Formula  Symmetry  System  Method  Remark  Result
BiCo₂GaO₅  Cmcm  -  HSE06+D3  -  largest atomic magnetic moment 2.58 μB; magnetisation μ_0M 0.00 T; energy by which FM order is favored over the best competing order -6 meV per magnetic atom
YMn3Ni2  P6/mmm  -  DFT-r2SCAN  -  energy gain ΔE of the spin-spiral (SS) state vs. the lowest collinear state 0.0 meV per magnetic atom; magnitude of the spin-spiral wave vector q 0 ° per nm; spin-spiral turn angle between the closest neighbors that turn, measured from collinear alignment 0.00 °
Na₄CdOF₄  P4/mmm  -  DFT-HSE06  -  computed energy band gap 1.83 eV
PbZrS₃  Pnma  -  G₀W₀@r²SCAN (with r²SCAN's spin-orbit coupling added)  -  computed direct QP gap (G₀W₀+SOC) 2.27 eV; computed E_g,dir − E_g (G0W0+SOC) 0.00 eV
Cs₂SbCl₆  I4₁/amd  -  HSEsol  -  computed energy band gap 0.88 eV
PtC  P3  -  r²SCAN+rVV10  the magnetic order is undecided  largest atomic magnetic moment 0.33 μB; magnetisation μ_0M 0.04 T; unsigned degree of spin polarisation at E_F 3 %; energy by which FM order is favored over the best competing order 0.0 meV per magnetic atom
LaAlZrO₅  P2₁/c  -  DFT-r2SCAN  -  E_form -3.52 eV/atom
Ba₃Mo₂As₄  Cmcm  -  DFT-r2SCAN  -  average volume per atom 29.1 Å³ per atom
ZrNbAl  I41md  -  DFT-r2SCAN  -  crystallographic density D_x 6.26 g/cm3; E_hull (compound itself excluded from the hull) 29 meV atom⁻¹; crystal binding energy relative to isolated atoms 5.59 eV/atom; electronic density of states at the Fermi level N(E_F) 0.95 per eV per atom
HfCr2  Fd-3m  u: 6.0, j: 0.98, double counting: fixed, bands: r2scan, kelvin: 600  r²SCAN+DMFT at 600 K with U = 6 eV, J = 0.98 eV and a fixed double counting  -  spectral weight on magnetic ions normalised to the total at the poorer edge of the DMFT energy gap, assigned 0 if there is no gap or a broad band sets it 0.00 %
TiFeRhSn  F-43m  -  DFT-r2SCAN  -  net magnetic moment μ 0.00 Bohr magnetons per atom
ZrSnW₂N₆  R3  -  r²SCAN+rVV10  -  net magnetic moment μ 0.00 Bohr magnetons per atom
Cu₄Si₃  R3̄m  -  DFT-r2SCAN  -  crystallographic density D_x 5.76 g/cm3; E_hull (compound itself excluded from the hull) 145 meV atom⁻¹; crystal binding energy relative to isolated atoms 4.14 eV/atom; electronic density of states at the Fermi level N(E_F) 0.20 per eV per atom
SrMgPF  P4/nmm  -  r²SCAN+rVV10  -  crystallographic density D_x 3.44 g/cm3; E_hull (compound itself excluded from the hull) 18 meV atom⁻¹; crystal binding energy relative to isolated atoms 4.36 eV/atom
Mg₂BN₂F  R3̄m  -  r²SCAN+rVV10  -  E_form -1.78 eV/atom
Mg₃Rh₂Sb₄  P3̄m1  -  r²SCAN+rVV10  -  crystallographic density D_x 6.53 g/cm3; E_hull (compound itself excluded from the hull) 229 meV atom⁻¹; crystal binding energy relative to isolated atoms 3.45 eV/atom; electronic density of states at the Fermi level N(E_F) 0.37 per eV per atom
Ga₂SnO₃  P3̄m1  -  r²SCAN+rVV10  -  net magnetic moment μ 0.00 Bohr magnetons per atom
ScAlSiO₅  Pnma  -  DFT-r2SCAN  -  E_form -3.35 eV/atom
TaFePt₂  I4/mmm  -  DFT-r2SCAN  -  largest atomic magnetic moment 2.90 μB; magnetisation μ_0M 0.51 T; unsigned degree of spin polarisation at E_F 43 %; energy by which FM order is favored over the best competing order 132.4 meV per magnetic atom
Na3CrO4  Pmn21  -  r²SCAN+U  -  crystallographic density D_x 2.63 g/cm3; E_hull (compound itself excluded from the hull) -15 meV atom⁻¹
MgHfTa2N4  Pmma  -  HSE06 with spin-orbit coupling  -  E_g (HSE06+SOC) 0.20 eV; E_inv (HSE06, negative for inverted bands) 0.20 eV
ZnMn2SiS5  Cmm2  -  r²SCAN+rVV10  -  crystallographic density D_x 3.19 g/cm3; E_hull (compound itself excluded from the hull) 23 meV atom⁻¹; crystal binding energy relative to isolated atoms 4.15 eV/atom
FeRuO₄  P2₁/c  -  DFT-r2SCAN  -  largest atomic magnetic moment 3.61 μB; magnetisation μ_0M 0.00 T; energy by which FM order is favored over the best competing order -36 meV per magnetic atom
Mn₇Fe₁₆O₃₂  P1̄  -  DFT-HSE06  the magnetic order is undecided  net magnetic moment μ 0.45 Bohr magnetons per atom
Fe₂Be₁₃B  R3̄m  -  DFT-r2SCAN  -  elastic shear modulus 134 GPa; elastic modulus (E) 309 GPa
Ga3Se4  Pnma  -  r²SCAN+rVV10  -  E_form -0.67 eV/atom
BaIn₂BiSb  P3̄m1  -  r²SCAN with spin-orbit coupling  -  signed inversion gap at the r2SCAN level (positive if normal, negative if inverted) -0.71 eV
SrTi₃Au₅  Cmcm  -  DFT-r2SCAN  -  average volume per atom 19.5 Å³ per atom
Zr₂P₄O₁₁F₆  C2/m  (201)-oriented surface  r²SCAN+rVV10  -  surface formation energy 0.15 J m-2
Fe₃GaO₆  Pna2₁  -  DFT-HSE06  -  net magnetic moment μ 0.00 Bohr magnetons per atom
Ba₂La₂NiAs₄  P2₁/m  -  DFT-r2SCAN  the magnetic order is undecided  largest atomic magnetic moment 0.34 μB; magnetisation μ_0M 0.00 T; unsigned degree of spin polarisation at E_F 0.00 %; energy by which FM order is favored over the best competing order -2 meV per magnetic atom
BCN  P2/m  -  DFT-r2SCAN  -  E_form -0.75 eV/atom